Mn₄BBi₂ [I4/mcm] by r²SCAN → largest local moment 3.34 μB, μ_0M 1.31 T, absolute value of the spin polarization at E_F 46 %, min(E_non-FM) − E_FM 32 meV per magnetic atom